First-principles data

Compound, Symmetry, System, Theory, Remark, Result
TaSi₂, "P6₂22, No. 180", "free-standing 0.66 nm thick (0001) film, number of atomic layers N = 3", PBEsol on rescaled r2SCAN geometries, not checked against measurements, energy per atom relative to the bulk crystal at 0 K 0.709 eV atom⁻¹; effective surface energy γ_eff at 0 K (excess energy per nominal area) 2.59 J/m²
monoclinic HfO₂, -, "tungsten–silicon defect pair (W_Hf–Si_Hf), total magnetic moment 2 μB for q = -2 and 1 μB for q = -3, metastable configuration at q = -2", HSE06, the pair isn't bound at some charges; such energies were too low in their lab check, "E_opt (vertical), electron photoionization to the conduction band from charge -3 1.09 eV"
α-cristobalite SiO2(101) with 4.9 single silanols per nm², -, "reaction O-GaMe2* + Me2NNH2 → O-GaMe(NHNMe2)* + CH4 (co-reactant's ligand exchange; following O-H* + GaMe3 → O-GaMe2* + CH4; the grafted Ga is bonded to one O and one OH of the surface), 1.63 nm² cell", HSE06-D3(BJ)//r2SCAN+rVV10, not checked against measurements, "ΔE from infinitely separated reactants to infinitely separated products -0.66 eV; E(separated products) − E(separated reactants) at the best site found -0.84 eV; ΔE (separated reactants → adsorbed products, before desorption) -0.83 eV; energy of desorption of the volatile reaction product 0.17 eV"
a-InGaZnO (In:Ga:Zn = 1:3:2), -, "In atom (with a share of the trapped electrons; neighbours O at 2.09, 2.18, 2.38 and 2.40 Å; nearest metal Zn at 2.88 Å; 1.54 Å from the defect) at an O vacancy (charge 0; the missing O was bonded to 1 In, 1 Ga and 2 Zn; nearest metals In at 1.5 Å, Zn at 1.8 Å, Ga at 2.0 Å, Zn at 2.5 Å and Ga at 3.6 Å)", LAK ΔSCF on r2SCAN geometries, not checked against measurements; a learned potential made the glass, In 3d binding energy relative to the average for indium in the defect-free film -0.69 eV
ZnO, -, "zinc-site lead (Pb_Zn), net spin moment: 0 μB for charge +2, 1 μB for charge +1", HISS, this method missed its lab check, (+2/+1) CTL above the VBM 1.65 eV; (+2/+1) CTL below the CBM 1.81 eV
bixbyite In₂O₃, "Ia-3, No. 206", "indium-site ruthenium (Ru_In), charge +1, spin 1, on the In site with 6 O at a mean 2.18 Å, about Ci symmetry, nucleus: Ru with 6 O at 1.97 to 2.05 Å, part of the defect and with the most spin", PBEsol on HSE06 geometries, "transition-metal guests' couplings missed their lab check; the orbital term is left out, and may be large", A_iso(¹⁰¹Ru) 47.6 MHz; ¹⁰¹Ru anisotropic hyperfine constant b (A∥ = a + 2b) -16.4 MHz
gas-phase dissociative electron attachment e⁻ + TeH(NHtBu) → TeH + NHtBu⁻, -, -, B2GP-PLYP-D3(BJ)//ωB97X-D3(BJ), not checked against measurements, thermodynamic threshold (T = 0 K) 1.22 eV
homogeneous gas-phase protolytic reaction between Ta(NH₂)₃Br₂ and NH₃ producing Ta(NH₂)₄Br and HBr, -, -, ωB97X-D3(BJ), -, internuclear separation of the reacting Ta–Br bond in the first reactant 2.51 Å; Ta–Br Mayer bond order in the first reactant (reacting bond) 0.95; net charge on the Ta atom in reactant 1 by Hirshfeld partitioning 0.68 e; reacting H-N bond distance in reactant 2 1.01 Å; Mayer bond order of the second reactant's reacting hydrogen–nitrogen bond 1.00
"Ru(0001), with a quarter layer of O in hcp hollows (2×2)", -, "surface O atom (bonded to 3 Ru, and to Ru of the adsorbate; 0.1 Å above the adsorbate-free surface's top heavy atom) beside reacted (benzene)(1,3-cyclohexadiene)ruthenium (split into C6H8Ru (on O and Ru) and C6H6 (with no bond to the surface)), coverage 0.99 per nm²", r2SCAN+rVV10, other products may be lower, shortest O–Ru bond 2.03 Å; max. O-Ru bond distance 2.16 Å; O–Ru bond length to the adsorbate 2.10 Å
bare Mo(110) surface, -, "band of the C-H stretch of CH3 bonded to Ga and Mo (the lower in wavenumber of 2 such; one mode per cell) at the reacting site after the step GaMe3 → GaMe2* + Me*, cell area 1.1 nm²", PBEsol, the product may have lower forms, mean bond distance of the stretching bonds 1.134 Å
Si on Hf's site near the interface of monoclinic HfO2(001) on amorphous SiO2, -, "interface 1 + 5.8 Å into m-HfO₂, 7 oxygen neighbours", HSE06, one site in one model; includes a wider rearrangement of the stack; involves a charge at which the stack's own anions bond to each other; this method missed its lab check; includes rebonding, configuration-coordinate difference ΔQ between the +2 and 0 charge states 11.4 amu^½ Å
amorphous phase of Hf₂Si₂O₅N₂, -, "reaction Si-O + NH3 → Si-NH2 + H-O of one molecule with one Si-O bond, for a typical Si–O bond of 1.6 Å, with 2 O and 2 N neighbors on the attacked Si and 1 Si and 2 Hf on the leaving O, whose other bonds make angles of 94° and 154° with this bond", transition-state theory on r2SCAN+rVV10, "not checked against measurements; a learned potential made the glass; other bonds change too; may be several orders of magnitude too high; the search is unsure in glasses with a metal; the highest of 3 saddles; rough, as the saddle's unstable mode wasn't resolved; a higher saddle may lie on the way; no tunnelling or back reaction", "log10 of the reaction rate per bond in s⁻¹ at 25 °C, in equilibrium with the gas at 1 bar -37.1"
zinc-blende GaP, F-43m, "N on P's site next to O on P's site, charge -1, atom: N with 4 Ga at 2.01 to 2.08 Å, part of the defect", r2SCAN, -, ground-state q_Bader(N) -1.36 e
interstitially incorporated Sn in amorphous Ta₃N₅, -, "in charge state +4, E_F = (E_VBM + E_CBM)/2, averaged over the most favourable site per cell", HSE06 on r2SCAN geometries, not checked against measurements; a learned potential made the glass, solution energy relative to a free Sn atom -4.82 eV
decomposition of surface-bound Ni(CH₃CH(CH₃)NCHCHNC(CH₃)CH₃) to adsorbed Ni and adsorbed CH₃CH(CH₃)NCHCHNC(CH₃)CH₃ on nickel (111), -, -, rev-vdW-DF2, this method puts whole depositions too far uphill, ΔE of reaction with adsorbates at infinite separation 0.25 eV
ScF₃(100) slab at its fivefold-coordinated site, -, "reaction Sc(C2H5)2* + F* + C2H6(g) → Sc(C2H5)3* + HF(g) at a top Sc atom (originally bonded to 5 F), 1.62 nm² surface cell", r2SCAN+rVV10, not checked against measurements; includes a rearrangement of the surface, ΔE_rxn for the ligand-uptake step 3.17 eV